Computed values

Ni2CaO4 (I41/amd)
functional: r²SCAN+U
heat of formation: -1.58 eV per atom